First-principles data

Crystal, Space group, Case, Functional, Remark, Result
Au, Fm-3m, "free-standing 0.71 nm thick (111) film, 3 atomic layers, with 6.8 O atoms/nm² adsorbed in an ordered layer on the top face", PBEsol on rescaled r²SCAN geometries, partly reconstructed from the ideal cut, density of states at the Fermi energy per conductor atom 0.340 states/(eV atom)
fluorinated rutile SnO2(110) slab with 9.3 surface F per nm², -, "top Sn atom (originally bonded to 5 O and 1 F) carrying 1 NMe3, simulation cell with a 1.29 nm² cross-section parallel to the surface", r²SCAN+rVV10, a state may be metastable; sensitive to the slab's thickness, atoms-in-molecules (AIM) Bader charge of Sn 2.50 e; sum of the Bader charges of the ligands 0.30 e; outward displacement of the Sn atom 0.11 Å; minimum bond length of the Sn atom to the surface 2.05 Å; remaining back-bond count of the Sn atom to the surface 5
W atom inserted into amorphous Si2N2O, -, "q = +3, ensemble mean over amorphous models, lowest-energy site in each", DFT-r2SCAN, a learned potential made the glass; the guest binds to a flaw of the glass in some cells, W Bader charge 1.73 e; M_tot 1 Bohr magnetons
Ta(110) with 3.3 Br per nm² on its terrace, -, "etch step *TaBr2 + *Br → TaBr3(g) (the Ta is an adatom, and takes Br from the terrace), 1.23 nm² cell", r²SCAN+rVV10, not checked against measurements; other bonds change too; the open-shell product is less sure, ΔEr for forming the separated products 5.81 eV; desorption energy of the product molecule 4.95 eV; negative of the adsorption energy of the gaseous product in its most stable adsorbed form found 5.62 eV